Calculated properties

We ran PBE0 on a defect pair of substitutional carbon on the oxygen site and substitutional lanthanum on the zirconium site in monoclinic ZrO2 in P2_1/c (remark: the host may rearrange around C_O–La_Zr(+5); C_O–La_Zr(+5) may not be converged; C_O(+6) may not be converged) and found that its binding energy (positive means attraction) for C_{O}^{••••••} + La_{Zr}′ ⇌ (C_{O}-La_{Zr})^{•••••} is 1.67 eV.
We ran r²SCAN with HSE06 band edges on the gallium vacancy in orthorhombic AgCd2GaS4 in Pmn2_1 (remark: further charges may be stable) and found that its unpaired-spin count for q = +3 is 0.00, its unpaired-spin count for q = +2 is 1, its unpaired-spin count for q = +1 is 0.00, its unpaired-spin count for q = -1 is 0.00, its unpaired-spin count for q = -2 is 1 and its unpaired-spin count for q = -3 is 0.00.
We ran HSE06 on a defect pair of substitutional carbon on the oxygen site and the oxygen vacancy in monoclinic HfO2 in P2_1/c (remark: C_O–v_O(+6) may not be converged) and found that its metastable (+7/+6) charge transition level above the VBM is 0.45 eV, its metastable (+7/+6) charge transition level below the CBM is 5.24 eV, its metastable (+6/+5) charge transition level above the VBM is 2.50 eV and its metastable (+6/+5) charge transition level below the CBM is 3.19 eV.
When substitutional nickel on the bismuth site in rhombohedral TlBiTe2 in R-3m (in the growth that favours it most) is calculated with r²SCAN+rVV10 with HSE06 band edges (remark: further charges may be stable), the formation energy (EF = Eg/2) is 0.88 eV.